DFT results

| compound | space group | case | theory | remark | result |
|---|---|---|---|---|---|
| rhombohedral ZnCo4V3 | R-3m, rhombohedral | using the Ti3Co4Zn cell parameters | MACE-MPA-0 (machine-learned potential) | without LO-TO splitting | highest phonon wavenumber at q = 0 (without LO–TO splitting) 208 cm^-1 |
| tetragonal Zn2Ag2Sr | I4/mmm, tetragonal | - | PBEsol+U | - | computed electronic band gap 0.00 eV |